With r2SCAN+DMFT at 600 K with a fixed double counting, we obtain for ScNiSi (Pnma) a relative change in resistivity for a tenfold reduction in the assumed scattering rate of 89 %.

Calculations on cubic perovskite SrFeO3 (Pm-3m, No. 221) with r2SCAN+DMFT at 600 K yield a relative change in resistivity for a tenfold reduction in the assumed scattering rate of 11 %, a κ_el (DMFT, PM phase, T = 600 K) of 2.9 W m-1 K-1 and a DMFT power factor in the paramagnetic state at 600 K of 4.6 μW/(cm K²).

Calculations on NdFe2P2 (I4/mmm, No. 139) with r2SCAN+DMFT at 600 K with a fixed double counting yield a relative change in resistivity for a tenfold reduction in the assumed scattering rate of 79 %.

Calculations on FeGaGe (Fddd, No. 70) with r2SCAN+DMFT at 600 K with a fixed double counting yield a relative change in resistivity for a tenfold reduction in the assumed scattering rate of 24 % and a κ_el (DMFT, PM phase, T = 600 K) of 14.5 W m-1 K-1.

With r2SCAN+DMFT at 600 K with a fixed double counting, we obtain for FeIr3 (Pm-3m, No. 221) a relative change in resistivity for a tenfold reduction in the assumed scattering rate of 75 %.

Calculations on CaCu5-type GdFe5 (P6/mmm) with r2SCAN+DMFT at 600 K with a fixed double counting yield a relative change in resistivity for a tenfold reduction in the assumed scattering rate of 8 %, a DMFT power factor in the paramagnetic state at 600 K of 0.1 μW/(cm K²) and a κ_el (DMFT, PM phase, T = 600 K) of 14.8 W m-1 K-1.

With r2SCAN+DMFT at 600 K with a fixed double counting, we obtain for Zr2MnFe3 (R-3m, No. 166) a relative change in resistivity for a tenfold reduction in the assumed scattering rate of 17 % and a κ_el (DMFT, PM phase, T = 600 K) of 13.5 W m-1 K-1.

Calculations on Mn3Cu13 (Im-3m, No. 229) (double counting: fixed, bands: r2scan, kelvin: 600) with r2SCAN+DMFT at 600 K with a fixed double counting yield a relative change in resistivity for a tenfold reduction in the assumed scattering rate of 13 %, a DMFT power factor in the paramagnetic state at 600 K of 21.9 μW/(cm K²) and a κ_el (DMFT, PM phase, T = 600 K) of 19.4 W m-1 K-1.

Calculations on perovskite CaRuO3 with r2SCAN+DMFT at 600 K yield a relative change in resistivity for a tenfold reduction in the assumed scattering rate of 18 % and a κ_el (DMFT, PM phase, T = 600 K) of 4.0 W m-1 K-1.

With r2SCAN+DMFT at 600 K with a fixed double counting, we obtain for ErFe6Al6 (Immm, No. 71) a relative change in resistivity for a tenfold reduction in the assumed scattering rate of 8 %, a DMFT power factor in the paramagnetic state at 600 K of 0.0 μW/(cm K²) and a κ_el (DMFT, PM phase, T = 600 K) of 10.8 W m-1 K-1.

With r2SCAN+DMFT at 600 K with a fixed double counting, we obtain for MnNi3Ge2 (P63/mmc, No. 194) a relative change in resistivity for a tenfold reduction in the assumed scattering rate of 9 %, a DMFT power factor in the paramagnetic state at 600 K of 2.4 μW/(cm K²) and a κ_el (DMFT, PM phase, T = 600 K) of 13.2 W m-1 K-1.

With r2SCAN+DMFT at 600 K with J = 0.3 eV and a fixed double counting, we obtain for Fe3Co4Ge2 (P-3m1, No. 164) (j: 0.3, double counting: fixed, bands: r2scan, kelvin: 600) a relative change in resistivity for a tenfold reduction in the assumed scattering rate of 21 % and a κ_el (DMFT, PM phase, T = 600 K) of 15.1 W m-1 K-1.

Calculations on La3Mn4Sn4 (Immm, No. 71) (u: 6.0, j: 0.45, double counting: fixed, bands: r2scan, kelvin: 600) with r2SCAN+DMFT at 600 K with U = 6 eV, J = 0.45 eV and a fixed double counting yield a relative change in resistivity for a tenfold reduction in the assumed scattering rate of 2 %, a DMFT power factor in the paramagnetic state at 600 K of 0.6 μW/(cm K²) and a κ_el (DMFT, PM phase, T = 600 K) of 5.0 W m-1 K-1.

With r2SCAN+DMFT at 600 K with a fixed double counting, we obtain for Cr3Pt5 (Cmmm) a relative change in resistivity for a tenfold reduction in the assumed scattering rate of 10 %, a DMFT power factor in the paramagnetic state at 600 K of 0.0 μW/(cm K²) and a κ_el (DMFT, PM phase, T = 600 K) of 19.9 W m-1 K-1.

Calculations on Fe5GaAl2 (I4/mmm, No. 139) with r2SCAN+DMFT at 600 K with a fixed double counting yield a relative change in resistivity for a tenfold reduction in the assumed scattering rate of 23 %, a DMFT power factor in the paramagnetic state at 600 K of 3.7 μW/(cm K²) and a κ_el (DMFT, PM phase, T = 600 K) of 10.6 W m-1 K-1.

With r2SCAN+DMFT at 600 K with a fixed double counting, we obtain for Fe2Ga3Ge (Fd-3m, No. 227) a relative change in resistivity for a tenfold reduction in the assumed scattering rate of 70 %.